Relaxed structures from a DFT study of La on Hf's site next to P on Si's site in HfSiO4 (I41/amd)

They can include metastable forms, forms that only their symmetry keeps from distorting, and reference structures, such as a clean host or a free molecule. Many lattices were held, and may come from another functional. Learned potentials proposed many of the starting structures, and made any amorphous part.

A supercell with the defect (15 Hf, 1 La, 64 O, 1 P and 15 Si atoms), relaxed in r2SCAN:
96
Lattice="-6.5812 -6.5812 -5.9708 -6.5812 6.5812 5.9708 -6.5812 6.5812 -5.9708" pbc="T T T"
O -13.162 0.356 -10.599
Si -13.161 1.646 -9.64
O -14.384 1.646 -8.573
O -11.939 1.646 -8.572
Hf -9.858 1.646 -8.2
O -9.865 -2.858 -7.805
O -9.866 -0.431 -7.792
O -16.458 3.723 -7.792
O -9.866 3.723 -7.792
O -13.162 3.728 -7.118
Hf -13.162 1.646 -6.756
Si -9.867 -1.648 -6.719
Si -16.457 4.94 -6.719
Si -9.866 4.94 -6.719
O -11.097 1.646 -6.275
O -8.663 1.646 -6.31
O -11.088 -1.645 -5.648
O -8.661 -1.64 -5.63
O -17.663 4.933 -5.63
O -15.236 4.937 -5.648
O -11.088 4.938 -5.648
O -8.661 4.933 -5.63
Hf -6.581 -1.633 -5.214
Si -9.865 1.646 -5.223
Hf -6.581 4.926 -5.214
Hf -13.162 4.984 -5.229
O -6.58 0.431 -4.803
O -13.162 0.46 -4.807
O -13.161 2.832 -4.807
O -6.58 2.862 -4.803
O -13.161 7.011 -4.8
O -6.58 -3.644 -4.628
O -9.836 0.428 -4.151
O -9.837 2.864 -4.151
O -16.438 7.015 -4.142
O -9.885 7.015 -4.143
P -13.162 1.646 -3.82
Hf -9.864 -1.647 -3.733
Si -6.58 1.646 -3.74
Hf -16.459 4.94 -3.733
Hf -9.864 4.94 -3.733
Si -13.161 8.227 -3.727
O -7.804 -1.609 -3.294
O -5.357 -1.609 -3.294
O -7.804 4.901 -3.294
O -5.357 4.902 -3.294
O -14.373 4.962 -3.34
O -11.951 4.961 -3.339
O -14.391 1.646 -2.919
O -11.933 1.646 -2.918
O -7.787 1.646 -2.657
O -5.374 1.647 -2.657
O -14.386 8.227 -2.672
O -11.937 8.227 -2.672
Hf -9.814 1.646 -2.257
Hf -3.347 1.647 -2.257
Si -13.162 5.035 -2.259
Si -6.581 -1.641 -2.233
Si -6.581 4.934 -2.233
Hf -9.884 8.227 -2.23
O -9.878 -0.43 -1.834
O -3.283 -0.43 -1.834
O -9.878 3.722 -1.834
O -9.877 6.15 -1.822
O -6.581 -0.43 -1.151
O -6.581 3.722 -1.151
O -13.162 6.253 -1.204
O -13.161 10.202 -1.204
O -13.164 3.901 -1.133
O -6.581 6.146 -1.148
Hf -6.58 1.646 -0.755
La -13.161 1.646 -0.734
Si -9.876 4.933 -0.748
Hf -13.161 8.227 -0.735
O -10.898 1.646 -0.403
O -2.262 1.648 -0.404
O -8.56 1.646 -0.3
O -4.601 1.647 -0.301
O -11.078 8.227 -0.34
O -8.645 8.227 -0.304
O -11.082 4.94 0.34
O -8.655 4.937 0.323
Hf -6.581 4.89 0.742
Si -9.877 8.227 0.748
Si -9.786 1.646 0.752
Si -3.374 1.647 0.752
O -6.58 2.862 1.171
O -9.856 2.859 1.828
O -3.305 2.859 1.828
O -9.907 7.009 1.819
O -9.906 9.446 1.819
Hf -9.878 4.934 2.238
O -7.792 4.911 2.631
O -5.369 4.912 2.631
Si -6.581 4.839 3.712
O -6.581 5.972 4.837

A supercell with the defect (15 Hf, 1 La, 64 O, 1 P and 15 Si atoms), relaxed in HSE06:
96
Lattice="-6.5812 -6.5812 -5.9708 -6.5812 6.5812 5.9708 -6.5812 6.5812 -5.9708" pbc="T T T"
O -13.162 0.36 -10.605
Si -13.162 1.646 -9.642
O -14.381 1.645 -8.571
O -11.943 1.645 -8.571
Hf -9.858 1.646 -8.201
O -9.866 -2.856 -7.806
O -9.866 -0.434 -7.794
O -16.458 3.726 -7.794
O -9.866 3.726 -7.794
O -13.161 3.731 -7.116
Hf -13.162 1.646 -6.759
Si -9.867 -1.648 -6.718
Si -16.457 4.94 -6.718
Si -9.867 4.94 -6.718
O -11.094 1.647 -6.279
O -8.667 1.647 -6.312
O -11.085 -1.647 -5.645
O -8.664 -1.642 -5.628
O -17.66 4.934 -5.628
O -15.238 4.939 -5.645
O -11.085 4.939 -5.645
O -8.664 4.933 -5.628
Hf -6.58 -1.635 -5.213
Si -9.867 1.647 -5.223
Hf -6.581 4.927 -5.213
Hf -13.162 4.988 -5.228
O -6.58 0.433 -4.804
O -13.162 0.463 -4.808
O -13.162 2.829 -4.808
O -6.581 2.859 -4.804
O -13.162 7.014 -4.802
O -6.581 -3.65 -4.634
O -9.838 0.431 -4.149
O -9.838 2.862 -4.149
O -16.438 7.018 -4.142
O -9.885 7.018 -4.141
P -13.162 1.646 -3.82
Hf -9.865 -1.648 -3.733
Si -6.58 1.646 -3.74
Hf -16.459 4.94 -3.733
Hf -9.864 4.94 -3.733
Si -13.162 8.227 -3.726
O -7.801 -1.612 -3.296
O -5.36 -1.612 -3.297
O -7.801 4.906 -3.296
O -5.36 4.905 -3.296
O -14.37 4.964 -3.341
O -11.953 4.964 -3.341
O -14.386 1.646 -2.914
O -11.937 1.646 -2.915
O -7.785 1.646 -2.655
O -5.376 1.646 -2.655
O -14.384 8.227 -2.671
O -11.939 8.227 -2.671
Hf -9.811 1.646 -2.256
Hf -3.35 1.646 -2.256
Si -13.161 5.036 -2.257
Si -6.58 -1.642 -2.233
Si -6.581 4.935 -2.233
Hf -9.885 8.227 -2.23
O -9.876 -0.433 -1.836
O -3.285 -0.433 -1.836
O -9.875 3.725 -1.836
O -9.876 6.148 -1.824
O -13.161 6.252 -1.202
O -13.162 10.203 -1.202
O -6.58 -0.432 -1.149
O -6.58 3.725 -1.149
O -13.162 3.903 -1.131
O -6.581 6.143 -1.145
Hf -6.581 1.647 -0.754
La -13.162 1.646 -0.734
Si -9.875 4.933 -0.748
Hf -13.162 8.228 -0.736
O -10.896 1.647 -0.407
O -2.265 1.646 -0.406
O -8.561 1.647 -0.302
O -4.601 1.646 -0.302
O -11.076 8.228 -0.341
O -8.648 8.228 -0.308
O -11.079 4.94 0.342
O -8.657 4.935 0.326
Hf -6.581 4.886 0.743
Si -9.876 8.228 0.748
Si -9.787 1.647 0.751
Si -3.374 1.646 0.751
O -6.581 2.86 1.169
O -9.857 2.857 1.829
O -3.305 2.856 1.83
O -9.904 7.012 1.822
O -9.905 9.443 1.822
Hf -9.878 4.934 2.238
O -7.789 4.911 2.63
O -5.372 4.911 2.63
Si -6.581 4.839 3.714
O -6.581 5.97 4.84

A supercell with the defect (15 Hf, 1 La, 64 O, 1 P and 15 Si atoms), relaxed in PBEsol:
96
Lattice="-6.5812 -6.5812 -5.9708 -6.5812 6.5812 5.9708 -6.5812 6.5812 -5.9708" pbc="T T T"
O -13.162 0.353 -10.612
Si -13.162 1.646 -9.644
O -14.387 1.646 -8.566
O -11.938 1.646 -8.566
Hf -9.86 1.646 -8.201
O -9.864 -2.861 -7.814
O -9.866 -0.428 -7.802
O -16.458 3.721 -7.802
O -9.866 3.721 -7.802
O -13.162 3.725 -7.108
Hf -13.162 1.646 -6.755
Si -9.866 -1.648 -6.719
Si -16.458 4.941 -6.718
Si -9.866 4.94 -6.719
O -11.1 1.646 -6.286
O -8.661 1.647 -6.32
O -11.09 -1.645 -5.638
O -8.658 -1.64 -5.621
O -17.666 4.932 -5.621
O -15.234 4.937 -5.638
O -11.09 4.937 -5.638
O -8.658 4.932 -5.621
Hf -6.58 -1.634 -5.215
Si -9.866 1.646 -5.223
Hf -6.581 4.926 -5.214
Hf -13.162 4.983 -5.228
O -6.581 0.428 -4.812
O -13.162 0.457 -4.814
O -13.162 2.836 -4.814
O -6.581 2.864 -4.812
O -13.162 7.01 -4.811
O -6.581 -3.642 -4.641
O -9.837 0.426 -4.143
O -9.837 2.867 -4.143
O -16.442 7.013 -4.134
O -9.882 7.012 -4.134
P -13.162 1.646 -3.816
Hf -9.864 -1.647 -3.733
Si -6.58 1.646 -3.74
Hf -16.459 4.94 -3.733
Hf -9.864 4.94 -3.733
Si -13.162 8.227 -3.726
O -7.807 -1.61 -3.304
O -5.355 -1.609 -3.304
O -7.807 4.903 -3.303
O -5.355 4.902 -3.303
O -14.375 4.96 -3.348
O -11.948 4.96 -3.348
O -14.396 1.646 -2.905
O -11.928 1.647 -2.905
O -14.388 8.227 -2.662
O -11.935 8.228 -2.661
O -7.789 1.646 -2.648
O -5.372 1.646 -2.648
Hf -9.816 1.646 -2.257
Hf -3.345 1.646 -2.257
Si -13.162 5.031 -2.257
Si -6.581 -1.642 -2.234
Si -6.581 4.935 -2.233
Hf -9.883 8.228 -2.23
O -9.878 -0.427 -1.843
O -3.283 -0.427 -1.843
O -9.878 3.72 -1.843
O -9.877 6.153 -1.831
O -13.161 6.249 -1.191
O -13.162 10.206 -1.19
O -6.581 -0.428 -1.142
O -6.581 3.721 -1.142
O -13.162 3.891 -1.125
O -6.581 6.148 -1.137
Hf -6.581 1.646 -0.756
La -13.162 1.646 -0.733
Si -9.876 4.933 -0.748
Hf -13.162 8.228 -0.735
O -10.908 1.647 -0.414
O -2.253 1.646 -0.414
O -8.564 1.647 -0.313
O -4.598 1.646 -0.313
O -11.081 8.228 -0.349
O -8.643 8.228 -0.315
O -11.084 4.941 0.35
O -8.652 4.936 0.333
Hf -6.581 4.891 0.743
Si -9.877 8.228 0.748
Si -9.792 1.647 0.751
Si -3.37 1.646 0.751
O -6.581 2.864 1.16
O -9.861 2.862 1.836
O -3.301 2.861 1.837
O -9.905 7.007 1.828
O -9.905 9.448 1.828
Hf -9.878 4.934 2.238
O -7.794 4.915 2.623
O -5.367 4.915 2.624
Si -6.581 4.843 3.714
O -6.581 5.983 4.847

A supercell with the defect (15 Hf, 1 La, 64 O, 1 P and 15 Si atoms), relaxed in RPBE:
96
Lattice="-6.5812 -6.5812 -5.9708 -6.5812 6.5812 5.9708 -6.5812 6.5812 -5.9708" pbc="T T T"
O -13.162 0.352 -10.605
Si -13.162 1.646 -9.645
O -14.39 1.646 -8.577
O -11.934 1.646 -8.577
Hf -9.86 1.646 -8.201
O -9.86 -2.865 -7.804
O -9.865 -0.425 -7.792
O -16.458 3.718 -7.792
O -9.865 3.718 -7.792
O -13.162 3.722 -7.119
Hf -13.162 1.646 -6.757
Si -9.865 -1.648 -6.719
Si -16.458 4.941 -6.719
Si -9.866 4.94 -6.719
O -11.103 1.646 -6.276
O -8.658 1.646 -6.31
O -11.093 -1.645 -5.649
O -8.654 -1.642 -5.631
O -17.67 4.934 -5.631
O -15.23 4.937 -5.649
O -11.093 4.936 -5.649
O -8.654 4.933 -5.631
Hf -6.581 -1.635 -5.217
Si -9.866 1.646 -5.223
Hf -6.581 4.928 -5.217
Hf -13.162 4.982 -5.229
O -6.58 0.425 -4.803
O -13.161 0.453 -4.805
O -13.162 2.841 -4.805
O -6.58 2.867 -4.803
O -13.162 7.007 -4.801
O -6.581 -3.641 -4.634
O -9.837 0.422 -4.153
O -9.837 2.871 -4.153
O -16.444 7.009 -4.144
O -9.88 7.009 -4.144
P -13.162 1.647 -3.813
Hf -9.865 -1.647 -3.733
Si -6.58 1.646 -3.74
Hf -16.459 4.94 -3.733
Hf -9.865 4.939 -3.733
Si -13.162 8.227 -3.726
O -7.81 -1.609 -3.294
O -5.351 -1.608 -3.294
O -7.81 4.901 -3.293
O -5.351 4.901 -3.293
O -14.379 4.958 -3.339
O -11.944 4.957 -3.339
O -14.398 1.646 -2.905
O -11.925 1.647 -2.905
O -7.793 1.646 -2.657
O -5.368 1.646 -2.657
O -14.392 8.227 -2.672
O -11.932 8.228 -2.671
Hf -9.819 1.646 -2.255
Hf -3.342 1.646 -2.255
Si -13.162 5.029 -2.258
Si -6.581 -1.642 -2.234
Si -6.581 4.934 -2.234
Hf -9.883 8.227 -2.23
O -9.881 -0.423 -1.833
O -3.279 -0.424 -1.833
O -9.881 3.716 -1.833
O -9.877 6.156 -1.821
O -6.581 -0.425 -1.152
O -6.58 3.717 -1.152
O -13.161 6.249 -1.2
O -13.162 10.206 -1.2
O -13.162 3.883 -1.137
O -6.581 6.152 -1.148
Hf -6.581 1.646 -0.757
La -13.162 1.646 -0.731
Si -9.877 4.933 -0.748
Hf -13.162 8.228 -0.734
O -10.916 1.647 -0.401
O -2.245 1.646 -0.401
O -8.563 1.647 -0.304
O -4.598 1.646 -0.304
O -11.085 8.228 -0.339
O -8.639 8.227 -0.305
O -11.088 4.94 0.339
O -8.649 4.937 0.322
Hf -6.581 4.892 0.742
Si -9.876 8.228 0.748
Si -9.794 1.647 0.751
Si -3.368 1.646 0.752
O -6.581 2.867 1.171
O -9.863 2.865 1.827
O -3.299 2.865 1.827
O -9.905 7.003 1.818
O -9.905 9.452 1.818
Hf -9.878 4.934 2.237
O -7.798 4.918 2.632
O -5.363 4.918 2.632
Si -6.581 4.846 3.713
O -6.581 5.991 4.835
